Task: estimate the ωB97M-V//r²SCAN+rVV10 result for SiMe3Cl adsorbed on hydroxylated β-Ga2O3(010), with 5.8 terminal OH and 5.8 bridging OH per nm² (coverage 0.73 per nm², reacted: split into SiC3H9 (on O) and Cl (on Ga), 1 Si-Cl bond opened) (remark: not checked against measurements; other products may be lower).
Answer: reactive adsorption energy from the gas (negative if exothermic) -1.80 eV

Task: estimate the r²SCAN+rVV10 result for clean p(2×2) Ge(100) with tilted (buckled) surface dimers and adsorbed SF$_4$ (molecular adsorption, coverage 0.78 nm⁻²) (remark: this method missed its lab check; at best metastable, as a reacted form is lower in r2SCAN+rVV10).
Answer: adsorption energy (negative if bound) -0.55 eV

Task: estimate the PBEsol on rescaled r²SCAN geometries result for a freestanding (0001) thin film (t = 3.02 nm) of MoP (P$\bar{6}$m2) (conduction along [11$\bar{2}$0] at 300 K, 19 layers of atoms, each face ending in phosphorus) (remark: not checked against measurements).
Answer: ballistic conductance per width 22.0 G₀/nm, ballistic conductance per cross-sectional area 0.568 ×10¹⁵ S/m², ratio to the bulk's ballistic conductance per area 0.905 and ratio to the bulk's conductivity (at the same constant relaxation time) 0.679

Task: estimate the ωB97M-V//ωB97X-D3(BJ) result for the unimolecular decomposition of the free SiClI cation to I + SiCl⁺ (remark: not checked against measurements).
Answer: dissociation energy at 0 K 0.91 eV

Task: estimate the optB88-vdW//rev-vdW-DF2 result for the reaction CpH* → (Cp)* + H* on Si-terminated PtSi(011) (axes b < a < c) (remark: not checked against measurements).
Answer: reaction energy (each species adsorbed separately) 0.38 eV

Task: estimate the transition-state theory on HSE06-D3(BJ)//r²SCAN+rVV10 with a CCSD(T) cluster correction result for the reaction Ge2H6(g) → GeH3* + GeH3* (dissociative adsorption) at two bonded surface atoms (bare Si and bare Si) on H-covered Si(110) surface, apart from the reacting sites (in-plane supercell area 1.25 nm²) (remark: r2SCAN+rVV10 missed its lab check on barriers).
Answer: log10 of the rate constant of crossing the barrier in s⁻¹ (from the adsorbed state, 800 °C) 10.1 and log10 of the rate constant of crossing the barrier in s⁻¹ (from the adsorbed state, 1000 °C) 10.5

Task: estimate the optB88-vdW//rev-vdW-DF2 result for HCl on Mo(110) with 5.3 preadsorbed Cl atoms per nm² (slab cell with a surface area of 1.12 nm²) (remark: the same calculation in rev-vdW-DF2 missed its lab check on clean surfaces; an adsorbed state may be short-lived).
Answer: adsorption energy (negative if bound) -0.31 eV and change in adsorption energy from the clean surface (positive if weaker) 0.06 eV

Q: What does BEEF-vdW on rev-vdW-DF2 geometries give for an ordered monolayer of the thiol C4H10S (R-SH → RS* + H*, R = butyl, H* on a surface anion) on clean Cu$_2$O(111) surface (coverage 4.84 molecules nm⁻², 3 per surface cell) (remark: this kind of calculation missed its lab check; such changes were mostly too negative; a non-stoichiometric surface may be more stable; the molecules pull a cation off the surface, and may etch it)?
A: The change in work function on coating (the step in the vacuum level, with no band bending) is -0.96 eV.

Task: estimate the r²SCAN-D4//ωB97X-D3(BJ) result for the gas-phase ion-pair formation e⁻ + Ir(acac)3 → Ir(acac)2⁺ + acac⁻ + e⁻ (acac: acetylacetonato) (remark: not checked against measurements; an electronic state is unsure).
Answer: thermochemical threshold energy at 0 K 7.22 eV

Q: What does HSE06 ΔSCF on r²SCAN+rVV10 geometries give for a surface Hf atom (bonded to 6 O, and to As of the adsorbate; 1.9 Å below the adsorbate-free surface's top heavy atom) beside intact adsorbed AsH3 on hydroxylated monoclinic HfO$_2$ ($\bar{1}$11) facet with 2.3 terminal OH and 2.3 μ-OH groups per nm² (adsorbed at a surface density of 0.76 × 10¹⁴ per cm²) (remark: its lab check passed, but had no case like this; its calibration, in a metal, may not carry over; less sure for a transition metal in a compound)?
A: The core-level Hf 4f7/2 binding energy (from the vacuum level of the adsorbate-free surface, calibrated to one measured line) is 21.41 eV.

Q: What does LAK on r²SCAN geometries give for an In atom (bonded to 5 O; 3.96 Å from the defect) at an O vacancy holding one H (charge +1; as H on metal; the missing O was bonded to 1 In and 2 Zn; nearest metals Zn at 1.5 Å, Zn at 1.6 Å, In at 2.5 Å, Ga at 2.9 Å and Zn at 3.4 Å) in low-density amorphous InGaZnO$_4$ (5.53 g/cm³) (remark: such values missed their lab check, which had only other elements; a learned potential made the glass)?
A: The quadrupole coupling C_Q of ¹¹⁵In is 198 MHz.

Task: estimate the r²SCAN+rVV10//rev-vdW-DF2 result for SiHOC(CH$_3$)(CHC(CH$_3$)(O))(ads) → SiOC(CH$_3$)(CHC(CH$_3$)(O))(ads) + H(ads) on Ru(10$\bar{1}$5) (remark: not checked against measurements; a bond is so stretched that an adsorbate may be little more than its pieces).
Answer: reaction energy (each species adsorbed separately) -0.73 eV

Task: estimate the RPBE//rev-vdW-DF2 result for Ru(EtCp)2 adsorbed on Al-terminated RuAl(100) (remark: the same calculation in rev-vdW-DF2 missed its lab check).
Answer: adsorption energy (negative if bound) 0.29 eV and formation energy (against Ru(s), CH4(g) and H2(g)) 16.28 eV

Q: What does r2SCAN give for an In atom (with a share of the trapped electrons; neighbours O at 2.17, 2.19 and 2.27 Å; nearest metal Zn at 2.76 Å; 1.35 Å from the defect) at an O vacancy (charge 0; the missing O was bonded to 2 In and 2 Zn; nearest metals In at 1.4 Å, Zn at 1.8 Å, Zn at 2.6 Å, In at 2.6 Å and Zn at 3.1 Å) in amorphous In-Ga-Zn oxide (In:Ga:Zn = 5:1:3) (remark: a learned potential made the glass)?
A: The gain of s electrons in the atom's sphere (relative to the same atom without the defect) is 0.19.

Q: What does r²SCAN + transition-state theory give for H_i defect in amorphous Ga-Zn oxide, cation ratio Ga:Zn = 2:1 (N = 168 atoms, sample 1) (remark: a learned potential made the glass; the activation energy is too high, to judge by measurements)?
A: The activation energy of the defect's diffusivity (charge +1, 100 to 400 °C) is 1.13 eV and the log10 of the diffusivity's Arrhenius prefactor in cm²/s (charge +1, 100 to 400 °C) is -1.1.

Task: estimate the HISS result for interstitial B in zinc-blende SiGe (F-43m) (an ordered alloy, net spin 0 μB at charge +1 and 1 μB at charge 0, in a metastable form at charge 0) (remark: one charge is never the lowest (negative U); one vibration describes it poorly; such values missed their lab check).
Answer: Huang Rhys factor (charge +1, from the geometry of charge 0) 22, effective phonon energy (charge +1, along the +1/0 configuration coordinate) 22 meV and effective phonon energy (charge 0, along the +1/0 configuration coordinate) 21 meV

Q: What does LAK on r²SCAN geometries give for an O atom (bonded to 3 In at 2.02 to 2.19 Å) in amorphous In$_2$O$_3$ (sample 3, generated by quenching, no defect introduced) (remark: such values missed their lab check; a learned potential made the glass)?
A: The quadrupole coupling C_Q of ¹⁷O is 4.63 MHz.

Task: estimate the r²SCAN on r²SCAN+rVV10 geometries result for reacted Ta(NMe2)5 (turned into C10H31N5Ta (with H from the slab, on O)) on amorphous Al2O3 with 7.2 OH per nm² (coverage 0.45 per nm²) (remark: one small patch, and a learned potential made the glass; the surface is metastable, as it has a lower form; other products may be lower).
Answer: shift of the vacuum level by the adsorbate (relative to the adsorbate-free surface) -0.48 eV

Task: estimate the one-shot HSE06 on r²SCAN+rVV10 orbitals and geometries result for a freestanding HfO$_2$ membrane with ($\bar{1}$11) faces and 6 cation layers, derived from the monoclinic P21/c polymorph (2 substitutional Lu (surface-layer Hf site) and 1 V_O per 44 Å² supercell, clean slab) (remark: the same calculation in r2SCAN+rVV10 missed its lab check).
Answer: segregation energy from the film's middle (negative if favorable) -0.875 eV per Lu

Task: estimate the rev-vdW-DF2 result for EtCp* → cyclo[C(CHCH$_3$)CHCHCHCH]* + H* on Ir(111) (remark: this method missed its lab check).
Answer: activation barrier from the adsorbed reactant 0.42 eV

Task: estimate the binary-encounter-Bethe (BEB) theory on Hartree-Fock orbitals with an ωB97M-V threshold result for gaseous SnF(NH2)2 (name: diamidofluorotin) (remark: not checked against measurements).
Answer: peak total electron-impact ionization cross section 9.28 Å² and electron energy at the peak of the ionization cross section 80 eV

Task: estimate the DLPNO-CCSD(T)/CBS//B3LYP-D4 plus ωB97M-V/SMD solvation with no outer waters and a literature proton hydration energy result for the acid dissociation [ZrCl(OH)$_3$(H$_2$O)$_2$] ⇌ [ZrCl(OH)$_4$(H$_2$O)]⁻ + H⁺ in water (remark: the same calculation in ωB97M-V/SMD missed its lab check; the method's mean absolute error on like measurements is 4.4 log units).
Answer: pKa at 25 °C 8.7

Q: What does ωB97X-D3(BJ) give for the complex of AlClF$_2$ with TiCl$_3$F formed when AlF$_3$ and TiCl$_4$ exchange ligands in the gas phase (spin singlet)?
A: The entropy at 298 K and 1 bar relative to the separated reactants is -145.0 J/(mol K), the F-Ti distance (additional bond between the two reactants) is 2.08 Å, the F-Ti Mayer bond order (additional bond between the two reactants) is 0.35 and the total Hirshfeld charge on the first reactant's atoms is -0.05 e.

Q: What does ωB97M-V//ωB97X-D3(BJ) give for the H⁻ + MoF$_4$⁺ ion-pair channel of gas-phase MoHF$_4$ under electron impact (remark: not checked against measurements)?
A: The thermochemical threshold energy at 0 K is 10.54 eV.